With r2SCAN with HSE06 band edges, we obtain for an interstitial H atom in wadsleyite (Mg2O4Si) [Imma] (in the growth that favours it most) a formation energy for E_F in the middle of the band gap of 1.23 eV.